DFT results

Crystal & Symmetry & Method & Volume [Å³ per atom] \\
\hline
rhombohedral Al1 B4 N4 P1 & #160 & hybrid DFT (HSE06) & 7.8 \\